DFT results

We ran r2SCAN on an unsupported 2.2-nm-thick nanosheet with (0001) faces, made of niobium disilicide (P6₂22) (10-layer slab at 300 K, current in the [11-20] direction, from site projections within atomic spheres) and found that its proportion of the total ballistic conductance G_bal on the Nb and Si atoms of plane 7 from the top is 6.2 %, its proportion of the total ballistic conductance G_bal on the Nb and Si atoms of plane 8 from the top is 8.0 %, its proportion of the total ballistic conductance G_bal on the Nb and Si atoms of plane 9 from the top is 7.3 % and its proportion of the total ballistic conductance G_bal on the Nb and Si atoms of plane 10 from the top is 18.3 %.